Calculated properties

## orthorhombic ordered Ge0.5Si0.5O2 [Cmmm], under 9 GPa
B1WC results
calculated smallest valence-to-conduction band gap at the same k-point: 5.358 eV

## Al5As3Sb2 [Imm2], +2% biaxial strain in the (001) plane
DFT-r2SCAN results
calculated smallest valence-to-conduction band gap at the same k-point: 1.083 eV

## ZrSiC2 [P3m1], +2.4% biaxial strain in the (0001) plane
GW (G0W0@r2SCAN) results
calculated smallest valence-to-conduction band gap at the same k-point: 1.469 eV

## hexagonal InGaO3 [P6_3/mmc], applied [0001]–[11-20] shear of +0.75%
SCAN+rVV10 results
calculated smallest valence-to-conduction band gap at the same k-point: 2.378 eV
measured: unstrained InGaO3 (β-Ga2O3 type, C2/m): band gap 3.3 eV (approximate)

## stannite Cu2CdSiTe4, uniaxial strain ε = -2% along [100]
sX-LDA results
calculated smallest valence-to-conduction band gap at the same k-point: 1.272 eV

## hexagonal ZnS, under biaxial strain of +2% in the (10-10) plane
M06-2X results
calculated smallest valence-to-conduction band gap at the same k-point: 5.879 eV
measured: unstrained ZnS (2H, P63mc): band gap 3.91 eV (2 K, gap at Gamma)

## orthorhombic GaAl5As6 [Pmm2]
DFT-HSE06 results
calculated smallest valence-to-conduction band gap at the same k-point: 2.112 eV

## monoclinic LaCuSnS3 [P2_1/m], +2% biaxial (001) strain at constant perpendicular cell length
r2SCANh results
calculated smallest valence-to-conduction band gap at the same k-point: 2.348 eV

## orthorhombic Mo3Ge4Si2 [C222], with the lattice vectors of Ta3Ge4Si2
SCAN results
remark: doubtful: the gap is so narrow that the bands may be crossed or inverted
calculated smallest valence-to-conduction band gap at the same k-point: 0.424 eV

## orthorhombic AlBNP [Pmc2_1], under biaxial strain of +1% in the (001) plane
DFT-HSE06 results
calculated smallest valence-to-conduction band gap at the same k-point: 1.825 eV

## Cu3N [Pm-3m], +1.5% biaxial strain in the (001) plane
HISS results
calculated smallest valence-to-conduction band gap at the same k-point: 2.077 eV
energy relative to the unstrained structure: 5.238 meV atom⁻¹
mean in-plane normal stress in the tension-positive convention: 3.906 GPa
measured: Cu3N (Pm-3m): smallest direct gap 2.22 eV (film, deposited at N2 flow ratio 0.7, 5.0 Pa, Tauc plot)

## hexagonal KLaO2 [P6_3/mmc]
DFT-PBEsol results
calculated smallest valence-to-conduction band gap at the same k-point: 3.815 eV

## trigonal Hf2SnPtS8 [P3m1]
rVV10 results
calculated smallest valence-to-conduction band gap at the same k-point: 1.347 eV

## Nb2FePtSn2 [I-42d]
r2SCANh results
calculated smallest valence-to-conduction band gap at the same k-point: 1.326 eV

## tetragonal GaAl2P3 [I-4m2], uniaxial strain ε = +2.4% along [001]
DFT-HSE06 results
calculated smallest valence-to-conduction band gap at the same k-point: 2.705 eV

## rhombohedral CsBiSeTe [R3m]
DFT-r2SCAN results
calculated smallest valence-to-conduction band gap at the same k-point: 1.636 eV

## orthorhombic BaZnTe2O7 [Ama2], under biaxial strain of -3% in the (001) plane
DFT-HSE06 results
calculated smallest valence-to-conduction band gap at the same k-point: 3.878 eV
energy relative to the unstrained structure: 17.02 meV atom⁻¹
mean in-plane normal stress in the tension-positive convention: -6.643 GPa

## ZnHgSeTe [P3m1], -3% biaxial strain in the (001) plane
B1WC results
calculated smallest valence-to-conduction band gap at the same k-point: 0.424 eV

## In3GaAs2P2 [Pmm2]
DFT-PBEsol results
calculated smallest valence-to-conduction band gap at the same k-point: 0.185 eV

## orthorhombic BiPO4 [Cmcm]
DFT-HSE06 results
calculated smallest valence-to-conduction band gap at the same k-point: 5.436 eV

## CdInSbSe [R3m], on the lattice of CdGaSbSe
DFT-r2SCAN results
calculated smallest valence-to-conduction band gap at the same k-point: 0.197 eV

## rhombohedral CuScSi2O6 [R32]
DFT-HSE06 results
calculated smallest valence-to-conduction band gap at the same k-point: 3.350 eV

## triclinic ordered CuIn0.5Al0.5S0.5Se1.5 [P1]
HSE12s results
calculated smallest valence-to-conduction band gap at the same k-point: 1.818 eV

## baddeleyite-type LuOF
DFT-PBEsol results
calculated smallest valence-to-conduction band gap at the same k-point: 4.687 eV

## Ag2ZnZrTe4 [I-4]
N12 results
calculated smallest valence-to-conduction band gap at the same k-point: 1.107 eV

## monoclinic RbHBrI [Pm]
DFT-HSE06 results
calculated smallest valence-to-conduction band gap at the same k-point: 4.772 eV

## rhombohedral ordered Ba2NBr0.5I0.5 [R-3m]
DFT-r2SCAN results
calculated smallest valence-to-conduction band gap at the same k-point: 1.326 eV

## Rb2TeS2 [Cmc21], +3% biaxial strain in the (001) plane, other dimensions held
DFT-HSE06 results
calculated smallest valence-to-conduction band gap at the same k-point: 1.971 eV

## Mg4SSeTe2 [P3m1]
HSE12 results
calculated smallest valence-to-conduction band gap at the same k-point: 2.873 eV
direction-averaged hole mass mh (harmonic mean): 0.520 m₀

## trigonal Cd2SrAs2 [P-3m1]
SOGGA results
calculated smallest valence-to-conduction band gap at the same k-point: 0.213 eV

## rhombohedral ZrOHI [R-3m], with the lattice vectors of ThOHI
B1WC results
calculated smallest valence-to-conduction band gap at the same k-point: 3.494 eV

## hexagonal KTaSe2 [P-6m2]
DFT-HSE06 results
calculated smallest valence-to-conduction band gap at the same k-point: 1.387 eV